With rSCAN, we obtain for Mg₂LiGe in F4̄3m, no. 216 (remark: doubtful) a density of states within about 0.2 eV of the Fermi level of 0.373 states/eV per atom and a mean Fermi velocity of 8.094 10⁵ m/s.

Calculations on Mg4HfSnSi2N8 in P1 with HSE06@PBE yield a calculated smallest direct gap of 4.162 eV.

Calculations on rock-salt KCl in Fm-3m with PBE+D3(BJ) yield a hole mass (harmonic mean over directions) of 1.646 m_e.

Calculations on CsCdI₂Br in Pmmm, no. 47 (under uniaxial strain of +2.4% in the [010] direction) with DFT (LDA) yield a calculated smallest direct gap of 1.143 eV.

Calculations on Ba₂SrPbHf₄O₁₂ in I4/mmm, no. 139 (-2.4% [100] uniaxial strain, lateral dimensions fixed) with DFT-PBE yield an energy relative to the unstrained cell of 7.961 meV/atom and a uniaxial stress, positive in tension of -7.279 GPa.

With DFT-PBE, we obtain for WV5N6 in C2/m a calculated band gap of 0.00 eV.

With DFT-PBEsol, we obtain for CdZnSi₂O₆ in R3, no. 146 a volume of 9.8 Å³ per atom.

Calculations on K₅AgS₃ in P6̄2m, no. 189 (biaxially strained by +1.5% in the (0001) plane) with DFT (LDA) yield a calculated smallest direct gap of 1.245 eV.

With MACE-MPA-0 (machine-learned potential), we obtain for Co₆CuAl in P4/mmm, no. 123 a lowest optical phonon at the zone centre (negative if imaginary) of 129.0 cm⁻¹.

Calculations on AgAl₃ in Pm3̄m, no. 221 with DFT-PBEsol yield a density of 4.764 g/cm³, a mean distance to the nearest neighbour of 2.855 Å, a lattice constant a of 4.037 Å and a mean distance from the Ag site to its 12 nearest neighbours of 2.855 Å.

With DFT (LDA), we obtain for Ta₃MoS₅Se₃ in Cm, no. 8 (remark: doubtful: it includes the strain energy of another functional's geometry) a formation energy of -1.04 eV per atom.

With DFT-PBE, we obtain for ZrTaAlC in P6̄m2, no. 187 a formation energy of -0.66 eV per atom.